## N substituting for O, with H added, near the a-HfO₂/a-InGaZn₄O₇ interface, 2.7 Å into the amorphous InGaZn4O7 from interface 1
HISS results
remark: one site in one model; shallow levels aren't counted; the passivant doesn't stay bonded at the defect; includes a wider rearrangement of the stack; a more oxidized form may be more stable; its depth differs with its charge
energetically favored charge state with the Fermi level at the top of the valence band of amorphous InGaZn₄O₇: 6 e

## substitutional zinc (Zn_Al) near the interface in an amorphous Al₂O₃-on-InGaZn₄O₇ stack, both layers amorphous, 5.1 Å into the amorphous Al2O3 from interface 2, at a site bonded to 5 O
TASK results
remark: one site in one model; shallow levels aren't counted; includes a wider rearrangement of the stack
energetically favored charge state with the Fermi level at the top of the valence band of amorphous InGaZn₄O₇: 1 e
most stable charge state when EF lies at the CBM of a-InGaZn₄O₇: -1 e